formula; space group; functional; V/N [A^3/atom]
Fe2CoNi; Pmm2; DFT (PBEsol); 11